DFT results

freestanding polar orthorhombic (Pmn2_1) HfO2 (110) slab with 3 cation layers, bare slab, Miller indices for a 3.4 × 5.1 × 3.8 Å cell by r2SCAN+rVV10 (remark: not checked against measurements) → surface excess stress parallel to the cell edge of length 7.23 Å (positive values indicate tension) 5.03 N/m, τ⊥ (surface stress normal to the 7.23 Å cell edge, tension positive) 4.32 N/m, unsigned shear surface stress along the cell's 7.23 Å side 0.68 N/m